Compound  Case  Method  Remark  Result
fluorine-passivated Si(100)-2×1 surface with a single F on every dimer atom  surface F atom (bonded to Si, and to Ta of the adsorbate; 0.1 Å above the adsorbate-free surface's top heavy atom) beside intact adsorbed TaCl5, 0.85 nm⁻² coverage  r2SCAN+rVV10  -  d(F–Si) 1.67 Å; F–Ta bond length to the adsorbate 2.29 Å
α-cristobalite SiO2(101) with OSiMe3 and OH coverages of 2.4 and 2.4 nm⁻²  F atom (in F2Si; bonded to Si; one of 2 alike) of reacted SiF2 (turned into CH3F2Si (with CH3 from the slab, on Si)), 0.61 nm⁻² coverage  r2SCAN+rVV10  one of several forms of this termination; other products may be lower  d(F–Si) 1.60 Å; height above the topmost non-hydrogen atom of the adsorbate-free surface 0.3 Å